Computed values

When a 2D sheet of TiS₂ (titanium(IV) sulfide) is calculated with r2SCAN+SOC, the CBM depth below vacuum is 5.7 eV.
We ran r2SCAN on a 2D sheet of WS₂ (tungsten disulphide) (+0.5% biaxial strain in its plane) and found that its CBM depth below vacuum is 4.1 eV.
When a 2D sheet of BiOBr (bismuthyl bromide) is calculated with SCAN, the CBM depth below vacuum is 4.9 eV.
We ran r2SCAN on a sheet of Pt2SSe3 (on the lattice of Ge2SSe3) (remark: doubtful) and found that its CBM depth below vacuum is 4.5 eV.
When a 2D sheet of GaB₃N₂P₂ (+1% uniaxial strain in its plane, at right angles to a shortest lattice vector) is calculated with WC, the CBM depth below vacuum is 3.5 eV.
When a sheet of GeO is calculated with WC, the CBM depth below vacuum is 3.5 eV.
When a sheet of Cs2O is calculated with PBEsol, the CBM depth below vacuum is 1.1 eV.
When a 2D sheet of GeSb₂Se₄ is calculated with rev-vdW-DF2 (remark: doubtful), the CBM depth below vacuum is 5.0 eV.
We ran LDA on a 2D sheet of Pb₅CdO₆ and found that its CBM depth below vacuum is 2.1 eV.
When a sheet of Sn4Se3Te is calculated with LDA, the CBM depth below vacuum is 3.7 eV.
When a sheet of Sb4S3Se3 (+4% biaxial strain in its plane) is calculated with PBEsol (remark: doubtful), the CBM depth below vacuum is 5.0 eV.
When a 2D sheet of Mo₂WS₆ (+4.5% biaxial strain in its plane) is calculated with WC, the CBM depth below vacuum is 4.9 eV.